Calculated properties

According to r²SCAN with half a core hole, an O atom (of a hydroxyl; neighbours Ga at 1.92 Å (which has 4 O), Zn at 1.96 Å (4 O), Zn at 2.39 Å (5 O); H at 0.974 Å; 0.97 Å from the defect) at interstitial H (charge +1; as a hydroxyl; nearest metals Zn at 2.3 Å, Ga at 2.4 Å, Zn at 2.8 Å, Zn at 2.9 Å and Zn at 3.1 Å) in low-density amorphous structure of InGaZnO₄ at 5.53 grams per cubic centimetre (remark: such values missed their lab check; a learned potential made the glass) has an O K-edge XAS onset shift vs. the same atom in the defect-free structure of 2.13 eV and a shift of the intensity-weighted mean energy of the O K-edge absorption vs. the same atom with the defect absent of 1.16 eV.